trigonal Y₂SSeH₂ (112̄0) surface (space group #164), 7.5 Å thick film | HSE06 | calculated minimum direct band gap: 2.925 eV
orthorhombic MgB₂C₂ (001) surface (space group #58), 8.3 Å thick film | r²SCAN+D3(BJ) | calculated minimum direct band gap: 1.696 eV
rhombohedral CdGaSbTe (space group #160) | r²SCAN+D3(BJ) | calculated minimum direct band gap: 0.237 eV
FrLi2As (space group Pmmn), (010) surface, 17.6 Å film | HISS | calculated minimum direct band gap: 1.239 eV